- ZnCd<sub>3</sub>Ta<sub>2</sub>Pd<sub>18</sub> [I4mm, tetragonal]: r²SCAN density 11.99 g/cm³, mean distance to the nearest neighbour 2.743 Å, lattice constant a 5.571 Å, lattice constant c 23.92 Å, mean distance from the Zn site to its 12 nearest neighbours 2.793 Å
- SrAg<sub>4</sub>Zn [P-6m2, hexagonal], +1% (0001) biaxial strain: rMS-RPBEl volume 21.6 Å³/atom
- CaTiGe<sub>2</sub>O<sub>7</sub> [C2, monoclinic], +0.5% (001) biaxial strain: HSE theoretical band gap 4.96 eV
- lanthanum yttriate [R3, rhombohedral]: GGA-PBEsol (remark: doubtful: a label or description may not fit the structure that was computed) energy relative to the R-3 order with 61% unlike pairs 0.415 meV/atom
- InB4N3P2 [R3m]: revTPSS density of states within about 0.2 eV of the Fermi level 0.085 states/eV per atom
- UCdO<sub>4</sub> [Cmmm, orthorhombic], +0.8% strain applied along the [001] axis: r²SCAN static dielectric constant 14.5
- Ge<sub>3</sub>Bi<sub>4</sub> [P-43m, cubic], P = 2 GPa: SCAN density of states within about 0.2 eV of the Fermi level 0.167 states/eV per atom
- Cu<sub>2</sub>HgTiS<sub>4</sub> [I-42m, tetragonal], uniaxial [100] strain of +2.25%, laterally clamped: WC energy relative to the unstrained cell 3.018 meV/atom, uniaxial stress, positive in tension 2.114 GPa
- tellurantimony (diantimony tritelluride), [1-100], [0001] shear strain component = +3.38%: DFT-LDA (remark: doubtful: the gap is so narrow that the bands may be crossed or inverted) theoretical smallest direct gap 0.031 eV
- RhPt<sub>5</sub>Ni<sub>4</sub> [P4/mmm, tetragonal]: HSE spin polarisation near the Fermi level -31.25 %, largest spin moment on one atom 1.380 μB
- lithium gallium nitride [Ia-3, cubic], (110)-plane biaxial strain: -3%, cell clamped out of plane: r²SCAN hole mass (harmonic mean over directions) 0.747 m_e, energy relative to the unstrained cell 15.54 meV/atom, mean in-plane stress, positive in tension -9.797 GPa
- AlGa [R-3m, rhombohedral]: GW (G0W0@PBE) density of states within about 0.2 eV of the Fermi level 0.375 states/eV per atom, mean Fermi velocity 14.58 10⁵ m/s